With rev-vdW-DF2//r2SCAN+rVV10, we obtain for BuPO3H2 adsorbed on amorphous HfO2 with 6.7 OH per nm² (coverage 0.42 per nm², reacted: split into C4H10PO3 (on Hf) and H (on O), 1 O-H bond opened) (remark: not checked against measurements; one small patch, and a learned potential made the glass; other products may be lower) an adsorption energy with surface reaction, referenced to the gas-phase molecule (exothermic negative) of -2.37 eV.
With r2SCAN+rVV10, we obtain for a tetragonal BaTiO3(001) film (space group P4mm) between two short-circuited SrO-terminated SrRuO3(001) electrodes (17 cation planes thick, ending in TiO2, at -1% biaxial strain, cubic perovskite SrRuO3 strained to fit the film, abrupt single-domain model) (remark: not checked against measurements; a band edge is near the Fermi level in r2SCAN+rVV10, so carriers may spill into the film) a fraction of the bulk out-of-plane polarization retained at the center of the film of 72 %.
With r2SCAN ΔSCF, we obtain for an Al antisite on the N site in aluminium nitride (charge +2, atom: N with 5 Al at 1.92 to 2.08 Å, 2.1 Å from the defect) (remark: such values missed their lab check) a N 1s core-level binding energy shift from the defect-free crystal of 1.86 eV, an initial-state contribution to the N 1s core-level shift relative to the perfect crystal of 2.22 eV and a core-hole screening component of the nitrogen 1s XPS chemical shift vs. the defect-free crystal of -0.36 eV.
With ωB97M-V//ωB97X-D3(BJ), we obtain for the gas-phase dissociation PH2(OiPr)⁺ → PH(OiPr) + H⁺ (remark: not checked against measurements) an E_diss at 0 K of 8.13 eV.
With HSE06 (relaxed in HSE06), we obtain for an interstitial O2 in amorphous InGaZnO_x (In:Ga:Zn = 5:1:6) (at a site beside a void where it rests at charge 0 as a triplet O2 molecule, with O bonded to no metal, and O bonded to In at 2.60 Å, Fermi level at the conduction band minimum, against O2 gas) (remark: a learned potential made the glass; not checked against measurements, and a related check on crystals missed; without dispersion; one site in one model) a charged-state formation energy (q = 0) of 1.28 eV and a charged-state formation energy (q = -1) of 0.59 eV.
Calculations on an O atom (bonded to 2 Ga and 1 Zn; 3.82 Å from the defect) at interstitial H (charge +1; as a hydroxyl; nearest metals Zn at 2.6 Å, In at 2.6 Å, In at 2.7 Å, Ga at 3.3 Å and Ga at 3.6 Å) in a-InGaZnO4 at a low density of 4.75 g/cm³ with HSE06 on r2SCAN geometries (remark: such values missed their lab check; a learned potential made the glass; includes a lasting rearrangement of the glass) yield a ¹⁷O C_Q of 6.03 MHz.
Calculations on CuAuSn in I4/mmm, No. 139 (r2SCAN structure) with DFT-PBEsol yield a ρ₀λ product along a (constant mean free path approximation) of 9.41 ×10⁻¹⁶ Ω m², a ρ₀λ product along c (constant mean free path approximation) of 15.5 ×10⁻¹⁶ Ω m² and a product of bulk resistivity and electron mean free path ρ0λ (constant λ, conductivity averaged over directions) of 10.8 ×10⁻¹⁶ Ω m².
Calculations on the polar Pca2₁ phase of Hf0.5Zr0.5O2 with 6.25 cat.% Lu and compensating vacancies on 1.56% of O sites (stress-free, one quasi-random Hf15Zr15Lu2O63 cell, lowest unconstrained path found for polarization reversal in 32 formula units) with DFT-PBEsol (remark: not checked against measurements) yield an energy barrier for polarization reversal of 39.3 meV per formula unit.